First-principles data

compound & space group & system & theory & result \\
\hline
Ni$_{2}$Co$_{5}$Cu & Cmmm & - & PBEsol+DMFT & largest lasting moment of a d shell in the paramagnet 0.920 μB; largest instantaneous moment of a d shell 1.637 μB; mass enhancement of the quasiparticles 2.390 \\
TiCo$_{4}$Cu & F$\bar{4}$3m & lattice parameters set to TiCo$_{4}$Pt values & PBEsol+DMFT & largest lasting moment of a d shell in the paramagnet 0.565 μB; largest instantaneous moment of a d shell 1.627 μB; mass enhancement of the quasiparticles 1.938 \\
Mo$_{2}$SnS$_{2}$Se$_{4}$ & P3m1 & - & PBEsol+DMFT & largest lasting moment of a d shell in the paramagnet 0.042 μB; largest instantaneous moment of a d shell 1.788 μB; mass enhancement of the quasiparticles 1.049 \\
CoSn & P21/c & - & PBEsol+DMFT & largest lasting moment of a d shell in the paramagnet 0.131 μB; largest instantaneous moment of a d shell 1.359 μB; mass enhancement of the quasiparticles 1.443 \\
Fe$_{2}$Co$_{5}$ & Immm & - & PBEsol+DMFT & largest lasting moment of a d shell in the paramagnet 1.503 μB; largest instantaneous moment of a d shell 2.264 μB; mass enhancement of the quasiparticles 2.415 \\
Mn$_{7}$Ni & Pmmm & - & PBEsol+DMFT & largest lasting moment of a d shell in the paramagnet 0.822 μB; largest instantaneous moment of a d shell 2.212 μB; mass enhancement of the quasiparticles 1.885 \\
Zr2Mo2CrC5 & R3m & -1% uniaxial strain along [0001] & PBEsol+DMFT & largest lasting moment of a d shell in the paramagnet 1.481 μB; largest instantaneous moment of a d shell 2.324 μB \\
NbAs & I41md & -2.25% uniaxial strain along [110] & PBEsol+DMFT & largest lasting moment of a d shell in the paramagnet 0.000 μB; largest instantaneous moment of a d shell 1.729 μB; mass enhancement of the quasiparticles 1.096 \\
PdSn$_{3}$P$_{4}$ & Amm2 & - & PBEsol+DMFT & largest lasting moment of a d shell in the paramagnet 0.023 μB; largest instantaneous moment of a d shell 0.751 μB; mass enhancement of the quasiparticles 1.010 \\
La$_{2}$NiLiSi$_{4}$ & Amm2 & - & PBEsol+DMFT & largest lasting moment of a d shell in the paramagnet 0.018 μB; largest instantaneous moment of a d shell 0.981 μB; mass enhancement of the quasiparticles 1.054 \\
Hf2WV2Se10 & P-3m1 & - & PBEsol+DMFT & largest lasting moment of a d shell in the paramagnet 1.090 μB; largest instantaneous moment of a d shell 2.053 μB; mass enhancement of the quasiparticles 1.942 \\
CuO & P3m1 & - & PBEsol+DMFT & largest lasting moment of a d shell in the paramagnet 0.938 μB; largest instantaneous moment of a d shell 0.973 μB \\
Zr$_{3}$TiO$_{8}$ & I$\bar{4}$2m & +0.8% (001) biaxial strain & PBEsol+DMFT & largest lasting moment of a d shell in the paramagnet 0.013 μB; largest instantaneous moment of a d shell 1.183 μB \\
FeCo2Ge & P4/mmm & -1.6% biaxial strain in the (001) plane & PBEsol+DMFT & largest lasting moment of a d shell in the paramagnet 2.419 μB; largest instantaneous moment of a d shell 2.652 μB \\
HfZrVN$_{2}$ & Cm & - & PBEsol+DMFT & largest lasting moment of a d shell in the paramagnet 0.261 μB; largest instantaneous moment of a d shell 1.803 μB; mass enhancement of the quasiparticles 1.227 \\
CrNi$_{3}$S$_{4}$ & P$\bar{4}$3m & - & PBEsol+DMFT & largest lasting moment of a d shell in the paramagnet 0.209 μB; largest instantaneous moment of a d shell 1.911 μB; mass enhancement of the quasiparticles 1.493 \\
CdMnSi & P4/nmm & lattice parameters set to MgMnSi values & PBEsol+DMFT & largest lasting moment of a d shell in the paramagnet 2.040 μB; largest instantaneous moment of a d shell 2.656 μB \\
NiSiP$_{2}$ & R3m & - & PBEsol+DMFT & largest lasting moment of a d shell in the paramagnet 0.074 μB; largest instantaneous moment of a d shell 1.016 μB; mass enhancement of the quasiparticles 1.203 \\
VNi$_{5}$ & Cmmm & - & PBEsol+DMFT & largest lasting moment of a d shell in the paramagnet 0.200 μB; largest instantaneous moment of a d shell 1.896 μB; mass enhancement of the quasiparticles 1.539 \\
CrCo$_{8}$ & I4/mmm & ε_[100] = +2.4%, uniaxial & PBEsol+DMFT & largest lasting moment of a d shell in the paramagnet 0.510 μB; largest instantaneous moment of a d shell 2.127 μB; mass enhancement of the quasiparticles 1.863 \\
CuNi$_{3}$S$_{4}$ & P$\bar{4}$3m & - & PBEsol+DMFT & largest lasting moment of a d shell in the paramagnet 0.161 μB; largest instantaneous moment of a d shell 1.113 μB; mass enhancement of the quasiparticles 1.330 \\
Ti$_{3}$GeO & Pm$\bar{3}$m & - & PBEsol+DMFT & largest lasting moment of a d shell in the paramagnet 0.463 μB; largest instantaneous moment of a d shell 1.663 μB; mass enhancement of the quasiparticles 1.506 \\
CuSe & I4/m & - & PBEsol+DMFT & largest lasting moment of a d shell in the paramagnet 0.010 μB; largest instantaneous moment of a d shell 0.436 μB; mass enhancement of the quasiparticles 1.008 \\
Fe2PtNi3 & P4/mmm & -2.4% biaxial strain in the (001) plane, other dimensions held & PBEsol+DMFT & largest lasting moment of a d shell in the paramagnet 2.128 μB; largest instantaneous moment of a d shell 2.534 μB \\
MoAu5 & P2/m & -0.8% biaxial strain in the (001) plane & PBEsol+DMFT & largest lasting moment of a d shell in the paramagnet 2.073 μB; largest instantaneous moment of a d shell 2.682 μB \\
WCo$_{2}$Al & Fm$\bar{3}$m & lattice parameters set to TaCo$_{2}$Al values & PBEsol+DMFT & largest lasting moment of a d shell in the paramagnet 0.606 μB; largest instantaneous moment of a d shell 1.496 μB; mass enhancement of the quasiparticles 1.907 \\
Co3PtPdNi7 & Pmmm & - & PBEsol+DMFT & largest lasting moment of a d shell in the paramagnet 1.488 μB; largest instantaneous moment of a d shell 1.833 μB \\
MnFeCoNi & I-4m2 & at 3 GPa & PBEsol+DMFT & largest lasting moment of a d shell in the paramagnet 1.851 μB; largest instantaneous moment of a d shell 2.641 μB; mass enhancement of the quasiparticles 2.968 \\
Ca$_{2}$RuZnO$_{6}$ & I4/m & - & PBEsol+DMFT & largest lasting moment of a d shell in the paramagnet 1.522 μB; largest instantaneous moment of a d shell 2.125 μB \\
TaW$_{2}$Mo$_{5}$ & P4$_{2}$/mmc & - & PBEsol+DMFT & largest lasting moment of a d shell in the paramagnet 0.000 μB; largest instantaneous moment of a d shell 1.748 μB; mass enhancement of the quasiparticles 1.070 \\
MnTeS$_{2}$ & R$\bar{3}$m & -2% (0001) biaxial strain & PBEsol+DMFT & largest lasting moment of a d shell in the paramagnet 2.120 μB; largest instantaneous moment of a d shell 2.601 μB \\
BaRhO$_{6}$I & P312 & - & PBEsol+DMFT & largest lasting moment of a d shell in the paramagnet 0.017 μB; largest instantaneous moment of a d shell 1.033 μB \\